Simulation summary

rVV10 predicts that Ge2O3 (R-3) has a calculated band gap of 2.9 eV.